r2SCAN+rVV10 gives Sb_Ni⁰ in InNiSb [F4̄3m, #216] (24-atom simulation cell, with respect to the elemental phases) (remark: doubtful) an E_f of 3.47 eV.
GGA-PBEsol predicts that In substituting for Ni in CuAl2-type Ta2Ni [I4/mcm] (1 in 8) has a density of states within about 0.4 eV of the Fermi energy of 0.903 states/eV per atom.